First-principles data

Q: What does r2SCAN + spin-orbit coupling give for electrons in CeHf3O8 (#2) (remark: The electrons are so heavy that they may hop rather than move in bands, which the calculation assumes)?
A: The Seebeck coefficient at 600 K and a carrier concentration of 1e+18 cm⁻³ is -852 μV K⁻¹, the Seebeck coefficient at 600 K and a carrier concentration of 1e+19 cm⁻³ is -654 μV K⁻¹, the Seebeck coefficient at 600 K and a carrier concentration of 1e+20 cm⁻³ is -456 μV K⁻¹ and the Seebeck coefficient at 600 K and a carrier concentration of 1e+21 cm⁻³ is -256 μV K⁻¹.